Relaxed structures from a DFT study of Rh(acac)2 adsorbed on Rh(100)

They can include metastable forms and reference structures, such as a clean host or a free molecule. Learned potentials proposed many of the starting structures, and made any amorphous part.

A slab (C10H14O4Rh126), relaxed in rev-vdW-DF2 with the first 75 atoms held:
154
Lattice="13.4753 0 0 0 13.4753 0 0 0 25" pbc="T T F"
Rh 0 0 6
Rh 2.695 0 6
Rh 5.39 0 6
Rh 8.085 0 6
Rh 10.78 0 6
Rh 0 2.695 6
Rh 2.695 2.695 6
Rh 5.39 2.695 6
Rh 8.085 2.695 6
Rh 10.78 2.695 6
Rh 0 5.39 6
Rh 2.695 5.39 6
Rh 5.39 5.39 6
Rh 8.085 5.39 6
Rh 10.78 5.39 6
Rh 0 8.085 6
Rh 2.695 8.085 6
Rh 5.39 8.085 6
Rh 8.085 8.085 6
Rh 10.78 8.085 6
Rh 0 10.78 6
Rh 2.695 10.78 6
Rh 5.39 10.78 6
Rh 8.085 10.78 6
Rh 10.78 10.78 6
Rh 1.348 1.348 7.906
Rh 4.043 1.348 7.906
Rh 6.738 1.348 7.906
Rh 9.433 1.348 7.906
Rh 12.128 1.348 7.906
Rh 1.348 4.043 7.906
Rh 4.043 4.043 7.906
Rh 6.738 4.043 7.906
Rh 9.433 4.043 7.906
Rh 12.128 4.043 7.906
Rh 1.348 6.738 7.906
Rh 4.043 6.738 7.906
Rh 6.738 6.738 7.906
Rh 9.433 6.738 7.906
Rh 12.128 6.738 7.906
Rh 1.348 9.433 7.906
Rh 4.043 9.433 7.906
Rh 6.738 9.433 7.906
Rh 9.433 9.433 7.906
Rh 12.128 9.433 7.906
Rh 1.348 12.128 7.906
Rh 4.043 12.128 7.906
Rh 6.738 12.128 7.906
Rh 9.433 12.128 7.906
Rh 12.128 12.128 7.906
Rh 0 0 9.811
Rh 2.695 0 9.811
Rh 5.39 0 9.811
Rh 8.085 0 9.811
Rh 10.78 0 9.811
Rh 0 2.695 9.811
Rh 2.695 2.695 9.811
Rh 5.39 2.695 9.811
Rh 8.085 2.695 9.811
Rh 10.78 2.695 9.811
Rh 0 5.39 9.811
Rh 2.695 5.39 9.811
Rh 5.39 5.39 9.811
Rh 8.085 5.39 9.811
Rh 10.78 5.39 9.811
Rh 0 8.085 9.811
Rh 2.695 8.085 9.811
Rh 5.39 8.085 9.811
Rh 8.085 8.085 9.811
Rh 10.78 8.085 9.811
Rh 0 10.78 9.811
Rh 2.695 10.78 9.811
Rh 5.39 10.78 9.811
Rh 8.085 10.78 9.811
Rh 10.78 10.78 9.811
Rh 6.736 1.349 11.718
Rh 9.432 1.338 11.725
Rh 12.126 1.343 11.728
Rh 1.343 1.353 11.724
Rh 4.039 1.358 11.721
Rh 1.347 4.04 11.725
Rh 6.735 4.043 11.719
Rh 9.435 4.033 11.717
Rh 12.13 4.038 11.726
Rh 4.042 4.054 11.727
Rh 1.352 6.731 11.713
Rh 6.75 6.747 11.748
Rh 9.435 6.734 11.728
Rh 12.126 6.734 11.726
Rh 1.346 9.434 11.71
Rh 4.049 9.426 11.746
Rh 9.43 9.44 11.733
Rh 12.13 9.44 11.728
Rh 1.341 12.128 11.723
Rh 4.038 12.135 11.722
Rh 6.725 12.119 11.743
Rh 12.109 12.118 11.748
Rh 4.077 6.763 11.763
Rh 6.733 9.416 11.76
Rh 9.427 12.108 11.761
Rh 2.685 0.016 13.543
Rh 5.388 0.036 13.54
Rh 8.083 5.355 13.542
Rh 10.781 5.363 13.546
Rh 0.013 8.079 13.534
Rh 2.645 8.073 13.538
Rh 0.004 10.779 13.544
Rh 2.653 10.796 13.549
Rh 8.081 0.014 13.554
Rh 10.776 0.019 13.559
Rh 13.473 0.001 13.552
Rh 2.697 2.7 13.554
Rh 5.391 2.704 13.553
Rh 8.084 2.688 13.551
Rh 10.778 2.69 13.556
Rh 13.473 2.695 13.556
Rh 0.004 5.393 13.551
Rh 2.694 5.386 13.55
Rh 5.392 5.382 13.559
Rh 8.128 8.025 13.609
Rh 10.799 8.061 13.595
Rh 5.348 10.842 13.626
Rh 8.044 10.791 13.569
Rh 10.772 10.8 13.691
Rh 5.306 8.092 13.76
O 8.868 8.18 15.621
C 10.237 8.203 15.629
C 10.965 9.474 15.606
C 4.541 10.315 15.582
C 4.874 8.88 15.717
H 3.45 10.49 15.674
O 6.161 8.497 15.782
H 12.036 9.353 15.8
Rh 7.716 9.797 15.915
C 10.459 10.775 16.007
H 10.379 6.101 16.108
H 3.642 12.772 16.141
H 2.881 8.151 16.169
C 5.315 11.388 16.168
H 12.452 11.631 16.203
H 11.905 7.011 16.342
O 9.222 11.012 16.339
H 11.106 12.805 16.33
H 4.189 6.952 16.415
C 10.812 7.062 16.438
H 5.245 0.044 16.467
C 3.922 8.012 16.509
O 6.554 11.308 16.489
C 11.431 11.782 16.58
C 4.614 12.635 16.637
H 10.547 7.204 17.502
H 3.978 8.303 17.575
H 11.427 11.686 17.681
H 4.449 12.546 17.726

A slab (C10H14O4Rh126), relaxed in rev-vdW-DF2 with the first 75 atoms held:
154
Lattice="13.4753 0 0 0 13.4753 0 0 0 25" pbc="T T F"
Rh 0 0 6
Rh 2.695 0 6
Rh 5.39 0 6
Rh 8.085 0 6
Rh 10.78 0 6
Rh 0 2.695 6
Rh 2.695 2.695 6
Rh 5.39 2.695 6
Rh 8.085 2.695 6
Rh 10.78 2.695 6
Rh 0 5.39 6
Rh 2.695 5.39 6
Rh 5.39 5.39 6
Rh 8.085 5.39 6
Rh 10.78 5.39 6
Rh 0 8.085 6
Rh 2.695 8.085 6
Rh 5.39 8.085 6
Rh 8.085 8.085 6
Rh 10.78 8.085 6
Rh 0 10.78 6
Rh 2.695 10.78 6
Rh 5.39 10.78 6
Rh 8.085 10.78 6
Rh 10.78 10.78 6
Rh 1.348 1.348 7.906
Rh 4.043 1.348 7.906
Rh 6.738 1.348 7.906
Rh 9.433 1.348 7.906
Rh 12.128 1.348 7.906
Rh 1.348 4.043 7.906
Rh 4.043 4.043 7.906
Rh 6.738 4.043 7.906
Rh 9.433 4.043 7.906
Rh 12.128 4.043 7.906
Rh 1.348 6.738 7.906
Rh 4.043 6.738 7.906
Rh 6.738 6.738 7.906
Rh 9.433 6.738 7.906
Rh 12.128 6.738 7.906
Rh 1.348 9.433 7.906
Rh 4.043 9.433 7.906
Rh 6.738 9.433 7.906
Rh 9.433 9.433 7.906
Rh 12.128 9.433 7.906
Rh 1.348 12.128 7.906
Rh 4.043 12.128 7.906
Rh 6.738 12.128 7.906
Rh 9.433 12.128 7.906
Rh 12.128 12.128 7.906
Rh 0 0 9.811
Rh 2.695 0 9.811
Rh 5.39 0 9.811
Rh 8.085 0 9.811
Rh 10.78 0 9.811
Rh 0 2.695 9.811
Rh 2.695 2.695 9.811
Rh 5.39 2.695 9.811
Rh 8.085 2.695 9.811
Rh 10.78 2.695 9.811
Rh 0 5.39 9.811
Rh 2.695 5.39 9.811
Rh 5.39 5.39 9.811
Rh 8.085 5.39 9.811
Rh 10.78 5.39 9.811
Rh 0 8.085 9.811
Rh 2.695 8.085 9.811
Rh 5.39 8.085 9.811
Rh 8.085 8.085 9.811
Rh 10.78 8.085 9.811
Rh 0 10.78 9.811
Rh 2.695 10.78 9.811
Rh 5.39 10.78 9.811
Rh 8.085 10.78 9.811
Rh 10.78 10.78 9.811
Rh 1.353 1.347 11.736
Rh 4.039 1.365 11.724
Rh 6.754 1.361 11.735
Rh 9.438 1.355 11.723
Rh 12.133 1.354 11.709
Rh 6.721 4.026 11.75
Rh 9.431 4.048 11.723
Rh 12.138 4.05 11.722
Rh 1.347 6.732 11.725
Rh 4.041 6.735 11.721
Rh 6.739 6.74 11.721
Rh 9.433 6.743 11.725
Rh 12.128 6.738 11.728
Rh 1.349 9.427 11.723
Rh 4.059 9.449 11.75
Rh 12.118 9.426 11.722
Rh 1.342 12.12 11.723
Rh 4.026 12.114 11.735
Rh 6.742 12.11 11.724
Rh 9.427 12.129 11.736
Rh 12.123 12.121 11.709
Rh 1.369 4.028 11.753
Rh 4.042 4.031 11.757
Rh 6.738 9.444 11.757
Rh 9.411 9.448 11.753
Rh 5.39 0 13.46
Rh 10.817 0.001 13.533
Rh 13.439 -0.001 13.533
Rh 10.792 2.707 13.544
Rh 13.463 2.701 13.546
Rh 10.792 10.774 13.546
Rh 13.464 10.768 13.544
Rh 8.162 0.011 13.607
Rh 5.426 2.699 13.65
Rh 8.118 2.725 13.558
Rh 0.003 5.392 13.556
Rh 2.695 5.413 13.558
Rh 5.399 5.408 13.553
Rh 8.089 5.397 13.558
Rh 10.781 5.392 13.554
Rh -0.001 8.083 13.554
Rh 2.691 8.078 13.558
Rh 5.381 8.067 13.552
Rh 8.085 8.062 13.558
Rh 10.777 8.083 13.556
Rh 2.662 10.751 13.558
Rh 5.355 10.775 13.649
Rh 2.618 13.464 13.608
Rh 2.708 2.694 13.711
Rh 8.073 10.781 13.711
C 2.523 1.632 15.684
O 4.944 2.011 15.718
O 5.836 11.462 15.718
C 8.258 11.837 15.686
C 2.465 0.161 15.771
C 3.677 2.478 15.784
C 7.103 10.994 15.785
C 8.319 13.308 15.77
Rh 5.391 -0.001 15.854
H 0.288 0.078 15.934
H 10.495 13.39 15.934
O 7.262 0.587 16.045
H 1.584 2.105 15.997
H 9.196 11.363 16
H 4.337 4.499 16.143
H 6.441 8.972 16.14
O 3.522 12.885 16.052
H 9.65 1.485 16.171
H 1.135 11.984 16.173
C 9.595 0.404 16.355
H 2.581 4.251 16.398
H 8.196 9.218 16.397
C 1.189 13.065 16.357
C 3.575 3.797 16.512
C 7.203 9.673 16.511
H 9.596 0.232 17.447
H 1.187 13.238 17.449
H 3.766 3.619 17.586
H 7.01 9.849 17.585

A slab (C10H14O4Rh126), relaxed in rev-vdW-DF2 with the first 75 atoms held:
154
Lattice="13.4753 0 0 0 13.4753 0 0 0 25" pbc="T T F"
Rh 0 0 6
Rh 2.695 0 6
Rh 5.39 0 6
Rh 8.085 0 6
Rh 10.78 0 6
Rh 0 2.695 6
Rh 2.695 2.695 6
Rh 5.39 2.695 6
Rh 8.085 2.695 6
Rh 10.78 2.695 6
Rh 0 5.39 6
Rh 2.695 5.39 6
Rh 5.39 5.39 6
Rh 8.085 5.39 6
Rh 10.78 5.39 6
Rh 0 8.085 6
Rh 2.695 8.085 6
Rh 5.39 8.085 6
Rh 8.085 8.085 6
Rh 10.78 8.085 6
Rh 0 10.78 6
Rh 2.695 10.78 6
Rh 5.39 10.78 6
Rh 8.085 10.78 6
Rh 10.78 10.78 6
Rh 1.348 1.348 7.906
Rh 4.043 1.348 7.906
Rh 6.738 1.348 7.906
Rh 9.433 1.348 7.906
Rh 12.128 1.348 7.906
Rh 1.348 4.043 7.906
Rh 4.043 4.043 7.906
Rh 6.738 4.043 7.906
Rh 9.433 4.043 7.906
Rh 12.128 4.043 7.906
Rh 1.348 6.738 7.906
Rh 4.043 6.738 7.906
Rh 6.738 6.738 7.906
Rh 9.433 6.738 7.906
Rh 12.128 6.738 7.906
Rh 1.348 9.433 7.906
Rh 4.043 9.433 7.906
Rh 6.738 9.433 7.906
Rh 9.433 9.433 7.906
Rh 12.128 9.433 7.906
Rh 1.348 12.128 7.906
Rh 4.043 12.128 7.906
Rh 6.738 12.128 7.906
Rh 9.433 12.128 7.906
Rh 12.128 12.128 7.906
Rh 0 0 9.811
Rh 2.695 0 9.811
Rh 5.39 0 9.811
Rh 8.085 0 9.811
Rh 10.78 0 9.811
Rh 0 2.695 9.811
Rh 2.695 2.695 9.811
Rh 5.39 2.695 9.811
Rh 8.085 2.695 9.811
Rh 10.78 2.695 9.811
Rh 0 5.39 9.811
Rh 2.695 5.39 9.811
Rh 5.39 5.39 9.811
Rh 8.085 5.39 9.811
Rh 10.78 5.39 9.811
Rh 0 8.085 9.811
Rh 2.695 8.085 9.811
Rh 5.39 8.085 9.811
Rh 8.085 8.085 9.811
Rh 10.78 8.085 9.811
Rh 0 10.78 9.811
Rh 2.695 10.78 9.811
Rh 5.39 10.78 9.811
Rh 8.085 10.78 9.811
Rh 10.78 10.78 9.811
Rh 4.039 1.345 11.726
Rh 6.745 1.349 11.729
Rh 9.423 1.33 11.748
Rh 12.124 1.346 11.728
Rh 1.343 1.35 11.725
Rh 1.345 4.042 11.725
Rh 4.036 4.047 11.714
Rh 6.739 4.042 11.709
Rh 9.434 4.036 11.723
Rh 12.133 4.038 11.724
Rh 1.359 6.737 11.727
Rh 6.731 6.744 11.747
Rh 9.44 6.733 11.722
Rh 12.138 6.734 11.721
Rh 1.348 9.43 11.718
Rh 4.051 9.444 11.747
Rh 9.424 9.421 11.743
Rh 12.129 9.431 11.718
Rh 1.338 12.13 11.717
Rh 4.039 12.13 11.729
Rh 6.745 12.126 11.733
Rh 12.118 12.127 11.725
Rh 4.068 6.772 11.763
Rh 6.72 9.428 11.761
Rh 9.413 12.123 11.761
Rh 2.666 0.001 13.546
Rh 5.384 2.708 13.533
Rh 8.084 2.7 13.544
Rh 5.378 5.34 13.539
Rh 8.101 5.349 13.548
Rh 10.796 5.38 13.543
Rh 10.816 8.084 13.541
Rh 2.659 10.777 13.541
Rh 5.361 0.019 13.6
Rh 0 2.693 13.556
Rh 2.697 2.699 13.551
Rh 10.781 2.693 13.552
Rh 0.005 5.392 13.554
Rh 2.691 5.388 13.55
Rh 8.147 8.044 13.627
Rh 0.009 8.086 13.553
Rh 2.687 8.087 13.559
Rh 8.096 10.74 13.569
Rh 5.329 10.821 13.608
Rh 10.793 10.776 13.554
Rh 13.467 10.779 13.551
Rh 10.799 13.472 13.559
Rh 13.469 13.474 13.556
Rh 8.104 13.467 13.689
Rh 5.397 8 13.761
C 6.739 0.188 15.602
C 7.622 7.242 15.585
O 5.461 11.556 15.623
C 5.475 12.925 15.632
H 7.803 6.152 15.68
C 6.186 7.569 15.719
H 6.612 1.257 15.799
O 5.796 8.853 15.784
Rh 7.088 10.416 15.913
C 8.049 13.167 15.992
H 3.37 13.057 16.093
H 8.889 1.691 16.191
H 5.466 5.572 16.17
H 10.078 6.351 16.155
C 8.692 8.024 16.167
H 10.071 0.354 16.334
H 4.273 1.11 16.344
O 8.293 11.931 16.33
C 4.326 0.016 16.434
H 4.26 6.875 16.413
H 10.827 7.96 16.443
C 5.321 6.612 16.509
O 8.606 9.263 16.485
C 9.044 0.672 16.573
C 9.944 7.332 16.634
H 4.459 13.221 17.498
H 5.61 6.67 17.576
H 8.936 0.67 17.672
H 9.868 7.188 17.727

A slab (C10H14O4Rh126), relaxed in rev-vdW-DF2 with the first 75 atoms held:
154
Lattice="13.4753 0 0 0 13.4753 0 0 0 25" pbc="T T F"
Rh 0 0 6
Rh 2.695 0 6
Rh 5.39 0 6
Rh 8.085 0 6
Rh 10.78 0 6
Rh 0 2.695 6
Rh 2.695 2.695 6
Rh 5.39 2.695 6
Rh 8.085 2.695 6
Rh 10.78 2.695 6
Rh 0 5.39 6
Rh 2.695 5.39 6
Rh 5.39 5.39 6
Rh 8.085 5.39 6
Rh 10.78 5.39 6
Rh 0 8.085 6
Rh 2.695 8.085 6
Rh 5.39 8.085 6
Rh 8.085 8.085 6
Rh 10.78 8.085 6
Rh 0 10.78 6
Rh 2.695 10.78 6
Rh 5.39 10.78 6
Rh 8.085 10.78 6
Rh 10.78 10.78 6
Rh 1.348 1.348 7.906
Rh 4.043 1.348 7.906
Rh 6.738 1.348 7.906
Rh 9.433 1.348 7.906
Rh 12.128 1.348 7.906
Rh 1.348 4.043 7.906
Rh 4.043 4.043 7.906
Rh 6.738 4.043 7.906
Rh 9.433 4.043 7.906
Rh 12.128 4.043 7.906
Rh 1.348 6.738 7.906
Rh 4.043 6.738 7.906
Rh 6.738 6.738 7.906
Rh 9.433 6.738 7.906
Rh 12.128 6.738 7.906
Rh 1.348 9.433 7.906
Rh 4.043 9.433 7.906
Rh 6.738 9.433 7.906
Rh 9.433 9.433 7.906
Rh 12.128 9.433 7.906
Rh 1.348 12.128 7.906
Rh 4.043 12.128 7.906
Rh 6.738 12.128 7.906
Rh 9.433 12.128 7.906
Rh 12.128 12.128 7.906
Rh 0 0 9.811
Rh 2.695 0 9.811
Rh 5.39 0 9.811
Rh 8.085 0 9.811
Rh 10.78 0 9.811
Rh 0 2.695 9.811
Rh 2.695 2.695 9.811
Rh 5.39 2.695 9.811
Rh 8.085 2.695 9.811
Rh 10.78 2.695 9.811
Rh 0 5.39 9.811
Rh 2.695 5.39 9.811
Rh 5.39 5.39 9.811
Rh 8.085 5.39 9.811
Rh 10.78 5.39 9.811
Rh 0 8.085 9.811
Rh 2.695 8.085 9.811
Rh 5.39 8.085 9.811
Rh 8.085 8.085 9.811
Rh 10.78 8.085 9.811
Rh 0 10.78 9.811
Rh 2.695 10.78 9.811
Rh 5.39 10.78 9.811
Rh 8.085 10.78 9.811
Rh 10.78 10.78 9.811
Rh 6.738 1.348 11.728
Rh 9.426 1.337 11.722
Rh 12.122 1.343 11.709
Rh 1.354 1.352 11.71
Rh 4.05 1.358 11.722
Rh 1.347 4.048 11.736
Rh 6.732 4.042 11.725
Rh 9.428 4.044 11.723
Rh 12.12 4.037 11.723
Rh 1.365 6.733 11.724
Rh 6.735 6.736 11.721
Rh 12.114 6.722 11.734
Rh 9.449 6.754 11.749
Rh 1.361 9.449 11.735
Rh 4.026 9.416 11.749
Rh 6.74 9.434 11.721
Rh 12.11 9.437 11.724
Rh 1.355 12.133 11.723
Rh 4.048 12.126 11.723
Rh 6.743 12.129 11.725
Rh 12.129 12.122 11.736
Rh 4.027 4.064 11.753
Rh 4.031 6.737 11.757
Rh 9.444 9.433 11.757
Rh 9.448 12.106 11.753
Rh 0.001 0.037 13.533
Rh 2.707 0.011 13.544
Rh 10.774 0.012 13.546
Rh -0.001 2.658 13.533
Rh 2.701 2.683 13.546
Rh 10.768 2.684 13.544
Rh 0 8.085 13.459
Rh 5.392 0.001 13.554
Rh 5.392 2.698 13.556
Rh 8.083 2.695 13.554
Rh 13.465 5.314 13.607
Rh 5.413 5.39 13.558
Rh 8.079 5.386 13.558
Rh 10.751 5.357 13.558
Rh 10.776 8.049 13.649
Rh 2.699 8.121 13.649
Rh 5.408 8.095 13.552
Rh 8.067 8.076 13.552
Rh 2.725 10.813 13.558
Rh 5.397 10.784 13.558
Rh 8.062 10.78 13.558
Rh 0.01 10.857 13.608
Rh 8.083 13.472 13.556
Rh 2.694 5.403 13.711
Rh 10.781 10.768 13.711
C 1.641 5.22 15.686
O 2.012 7.642 15.718
O 11.461 8.528 15.718
C 11.833 10.95 15.687
C 0.169 5.158 15.769
C 2.482 6.376 15.785
C 10.991 9.793 15.785
C 13.304 11.012 15.77
H 0.09 2.981 15.932
Rh -0.001 8.085 15.853
H 13.383 13.189 15.937
H 2.115 4.283 16.002
O 12.89 6.213 16.048
O 0.584 9.957 16.046
H 11.358 11.887 16.004
H 4.504 7.04 16.139
H 8.97 9.129 16.136
H 11.994 3.825 16.169
H 1.479 12.345 16.174
C 13.075 3.88 16.353
H 4.258 5.285 16.4
H 9.213 10.884 16.397
C 0.398 12.289 16.357
C 3.802 6.278 16.512
C 9.67 9.891 16.51
H 13.247 3.879 17.446
H 0.225 12.289 17.45
H 3.626 6.473 17.585
H 9.845 9.697 17.584
